monoclinic Cd1 S1 Sn1 (P21/m) by r²SCAN+rVV10 => net spin moment 0.00 Bohr magnetons per atom